Simulation summary

crystal & symmetry & case & experiment & theory & result \\
\hline
rhombohedral Sb$_{2}$Se$_{2}$Te & R3m, #160 & Ta substituting for Sb ($\mathrm{Ta_{Sb}}$) (next to 6 Se), 1 in 14 & - & r2SCAN+rVV10 & lattice constant a 4.151 Å; lattice constant c 28.91 Å; mean distance from the doped site to its 6 nearest neighbours 2.612 Å; change in volume per atom -0.652 % \\
hexagonal Mg$_{6}$CoSn$_{2}$ & P$\bar{6}$2m, #189 & - & - & r2SCAN & lattice constant a 8.087 Å; lattice constant c 3.271 Å \\
rock-salt KBr & - & - & a = 6.6 Å (NaCl type, 298 K), density = 2.76 g/cm³ (single crystal, 300 K) & HSE06 & lattice constant a 6.668 Å; density 2.666 g/cm³; mean distance to the nearest neighbour 3.334 Å; shortest distance between two atoms 3.334 Å \\
orthorhombic LaZn$_{2}$In & Pmma, #51 & - & - & r2SCAN & lattice constant a 5.372 Å; lattice constant b 4.276 Å; lattice constant c 7.764 Å; density 7.160 g/cm³; mean distance to the nearest neighbour 2.804 Å; mean distance from In to its 4 nearest neighbours 2.902 Å \\
cubic CaMnF$_{6}$ & Fm$\bar{3}$m, #225 & - & - & r2SCAN & lattice constant a 8.107 Å \\
cubic PtSbTe & P2$_{1}$3, #198 & Cu substituting for Pt ($\mathrm{Cu_{Pt}}$), 1 in 8 & - & r2SCAN & lattice constant a 6.599 Å; mean distance from the doped site to its 6 nearest neighbours 2.734 Å; change in volume per atom -0.222 % \\
orthorhombic TiCo$_{3}$Al$_{2}$ & Cmmm, #65 & - & - & r2SCAN & lattice constant a 4.082 Å; lattice constant b 12.24 Å; lattice constant c 5.740 Å; density 6.452 g/cm³; mean distance to the nearest neighbour 2.477 Å; shortest distance between two atoms 2.468 Å \\
orthorhombic MoSTe & Pnma, #62 & Se substituting for S ($\mathrm{Se_{S}}$), 1 in 8 & - & r2SCAN+D3(BJ) & lattice constant a 13.92 Å; lattice constant b 3.349 Å; lattice constant c 5.750 Å; mean distance from the doped site to its 3 nearest neighbours 2.522 Å; change in volume per atom 0.778 % \\
chalcopyrite MgSiP$_{2}$ & - & Ru substituting for Mg ($\mathrm{Ru_{Mg}}$), 1 in 10 & - & r2SCAN & lattice constant a 5.672 Å; lattice constant c 10.20 Å; mean distance from the doped site to its 4 nearest neighbours 2.344 Å; change in volume per atom -1.273 % \\
trigonal TaNbN & P$\bar{3}$m1, #164 & - & - & r2SCAN & lattice constant a 3.102 Å; lattice constant c 9.727 Å \\
alpha-PbO2-type SnO2 & Pbcn & Re substituting for Sn, 1 in 8 & - & r2SCAN & lattice constant a 4.709 Å; lattice constant b 5.736 Å; lattice constant c 5.243 Å; mean distance from the doped site to its 6 nearest neighbours 2.031 Å; change in volume per atom -0.531 % \\
Ta3B2 & P4/mbm & Ga substituting for B, 12.5% Ga & - & r2SCAN & lattice constant a 6.273 Å; lattice constant c 3.318 Å; mean distance from the doped site to its nearest neighbour 2.122 Å; change in volume per atom 3.900 % \\